We ran rev-vdW-DF2 on Ni(dmap)2 adsorbed on Ni/Si-terminated NiSi(111) precovered with 13.0 Si per nm² (1.54 nm² cell, dmap: 1-dimethylamino-2-propoxide) (remark: the search may have missed a lower arrangement of the layer) and found that its net atoms-in-molecules (AIM) charge of the adsorbate is -0.11 e, its adsorption-induced work function change is -1.44 eV and its largest harmonic frequency of the adsorbed species is 3069 cm^-1.